Simulation summary

When Mn2SnSe4 (P2/m, no. 10) is calculated with HSE06 hybrid DFT, the magnetization M is 0.0 μB/atom.